| Crystal | Symmetry | Method | Remark | Result |
|---|---|---|---|---|
| cubic MnNi$_{15}$ | Pm-3m, cubic | SevenNet-l3i5 (machine-learned potential) | - | C11 180.4 GPa; C12 221.8 GPa; C44 146.3 GPa |
| CaPt3Si2 | P6/mmm | PBEsol | doubtful: two programs disagree under PBEsol | C11 221.2 GPa; C33 356.3 GPa |
| rhombohedral In$_{4}$Al$_{3}$N$_{6}$Sb | R3m, rhombohedral | PET-OMAD-S (machine-learned potential) | - | C11 179.0 GPa; C12 89.96 GPa; C13 68.58 GPa; C33 125.3 GPa; C44 -18.36 GPa |
| tetragonal sodium hexafluorotantalate (NaTaF$_{6}$) | P4$_{2}$/mcm, tetragonal | PBEsol | - | C11 45.97 GPa; C12 17.02 GPa; C13 14.78 GPa; C33 38.15 GPa; C44 -1.34 GPa |